First-principles data

Task: estimate the r²SCAN result for LiMoO2(PO4) in P21/c.
Answer: ΔE(VB1–VB2) 0.00 eV

Q: What does r²SCAN give for AgTl3F6 in C2/m?
A: The ΔE(VB1–VB2) is 0.03 eV.

Q: What does r²SCAN+rVV10 give for C6H14ClNO in P2_1?
A: The ΔE(VB1–VB2) is 0.03 eV.

Q: What does r²SCAN give for SnSrSiO5 in C2/c?
A: The ΔE(VB1–VB2) is 0.22 eV.

Task: estimate the r²SCAN+rVV10 result for SnMg3Te4 in P2/c.
Answer: ΔE(VB1–VB2) 0.22 eV

Task: estimate the r²SCAN result for CsInF4·2H2O in C2/c.
Answer: ΔE(VB1–VB2) 0.01 eV

Q: What does r²SCAN+rVV10 give for C6H6OS4 in Cc?
A: The ΔE(VB1–VB2) is 0.00 eV.

Q: What does r²SCAN give for tristrontium tungstate (Sr3WO6) in R-3?
A: The ΔE(VB1–VB2) is 0.00 eV.

Q: What does r²SCAN give for gamma-calcium metaphosphate?
A: The ΔE(VB1–VB2) is 0.00 eV.

Task: estimate the r²SCAN+rVV10 result for InTlP2Se6 in P-1.
Answer: ΔE(VB1–VB2) 0.06 eV

Q: What does r²SCAN give for SrAg2S2 in P-3m1?
A: The ΔE(VB1–VB2) is 0.00 eV.

Q: What does r²SCAN+rVV10 give for ThNaRbCl6 in P-31c?
A: The ΔE(VB1–VB2) is 0.00 eV.

Q: What does r²SCAN+rVV10 give for α-bismuth monoiodide?
A: The ΔE(VB1–VB2) is 0.08 eV.

Task: estimate the r²SCAN+rVV10 result for BaAu2S2 in I41/amd.
Answer: ΔE(VB1–VB2) 0.00 eV

Task: estimate the r²SCAN result for Pb2Fr3F7 in I4/mmm.
Answer: ΔE(VB1–VB2) 0.50 eV

Q: What does r²SCAN give for zinc azide (Zn(N3)2) in C2?
A: The ΔE(VB1–VB2) is 0.17 eV.

Q: What does r²SCAN give for YSr2AsO6 in R-3?
A: The ΔE(VB1–VB2) is 0.00 eV.

Q: What does r²SCAN give for PbAl2GeO6 in C2/c?
A: The ΔE(VB1–VB2) is 0.00 eV.

Task: estimate the r²SCAN result for MgPb2O5 in Cmcm.
Answer: ΔE(VB1–VB2) 0.03 eV

Task: estimate the r²SCAN+rVV10 result for PbSrNa2Cl6 in R3.
Answer: ΔE(VB1–VB2) 0.65 eV

Q: What does r²SCAN+rVV10 give for CdCaK2Sb2 in P-4m2?
A: The ΔE(VB1–VB2) is 0.00 eV.

Q: What does r²SCAN give for HfO6S in Pnma?
A: The ΔE(VB1–VB2) is 0.00 eV.

Q: What does r²SCAN give for 6H-zinc selenide?
A: The ΔE(VB1–VB2) is 0.00 eV.

Task: estimate the r²SCAN+rVV10 result for Rb2HgSeBr6 in I4/mmm.
Answer: ΔE(VB1–VB2) 0.87 eV